| compound | space group | system | functional | result |
|---|---|---|---|---|
| lead cadmium telluride Pb3CdTe4 | Pmmm, orthorhombic | (001) plane strained biaxially by -1% | r²SCAN | lowest optical phonon frequency at Γ (imaginary shown as negative) -32.51 cm^-1 |
| yttrium titanium nitride YTiN2 | R-3m, rhombohedral | - | r²SCAN | cell volume per atom 12 Å³/atom |
| Nb2Ta | C2/m | +0.5% uniaxial strain along [100] | PBEsol+DMFT | theoretical VBM–CBM gap 0.0 eV |
| Al2Ga2SbAs3 | Pmm2, orthorhombic | (001) plane strained biaxially by +0.75% | MACE-MPA-0+D3(BJ) (machine-learned potential) | cell volume per atom 24 Å³/atom |
| Mo2O2BrCl7 | P1, triclinic | - | rVV10 | cell volume per atom 23 Å³/atom |
| Ca2Cu2SiGe | P-6m2, hexagonal | - | PET-OMAD-S (machine-learned potential) | single-crystal elastic constant C44 31.84 GPa; isotropic Poisson ratio (VRH) 0.304; longitudinal wave speed c_L in a polycrystal 4.771 km/s; transverse wave speed c_T in a polycrystalline solid 2.530 km/s; Θ_D (elastic) 311.2 K |
| Eu2NiPdZn2Al4 | Amm2, orthorhombic | - | SevenNet-l3i5 (machine-learned potential) | formation enthalpy -0.5 eV atom⁻¹ |
| NaAgCaPbCl6 | R3 | - | PET-OMat-S (machine-learned potential) | G_H 7.77 GPa; VRH Young's modulus 21.23 GPa; single-crystal elastic constant C11 37.49 GPa; single-crystal elastic constant C12 21.74 GPa; single-crystal elastic constant C13 21.37 GPa; single-crystal elastic constant C33 33.89 GPa |